According to GGA-PBEsol, Mg₂SiS₄ (space group P-3m1) (under uniaxial strain of -2% in the [11-20] direction) has a conduction-band effective mass of 0.32 mₑ.
At the DFT-LDA level, Hg₃MgTe₄ (space group P-4m2) shows a V/N of 33.0 Å³/atom.
At the r2SCAN meta-GGA level, Au₃CuRb₄O₈ (space group Cm) (P = 1 GPa) (remark: doubtful) shows a hole effective mass (harmonic mean over directions) of 2.304 mₑ.
According to BLYP, TaLaSr₂O₆ (space group R-3) (keeping the Ba₂LaTaO₆ lattice) has a calculated VBM–CBM gap of 3.59 eV.